Calculated properties

V_O filled by one H in low-density amorphous InGaZnO4 (mass density 5.24 g/cm³) by HSE06 (remark: a learned potential made the glass; not checked against measurements) => standard deviation over sites of the lowest single-hop barrier (charge +1, from H on metal to a hydroxyl) 0.28 eV, standard deviation over sites of the lowest single-hop barrier (charge +1, H moves among the metals) 0.72 eV